DFT results

Calculations on ruthenium in an interstitial position in 4H-CSi [P6_3mc, #186] (net spin 1 μB at charge +1 and 0 μB at charge 0, in a metastable form at charge +1) with DD-r²SCAN (remark: one charge is never the lowest (negative U); such values missed their lab check) yield an emission width at 0 K (electron capture at charge +1) of 0.42 eV and an emission width at 0 K (hole capture at charge 0) of 0.37 eV.

Calculations on hydrogen in an interstitial position adjacent to a carbon atom occupying a silicon lattice site in alpha-quartz O2Si (net spin 1 μB at charge 0 and 0 μB at charge -1, in a metastable form at charge 0) with DD-r²SCAN (remark: one charge is never the lowest (negative U); such values missed their lab check) yield an emission width at 0 K (hole capture at charge -1) of 0.58 eV.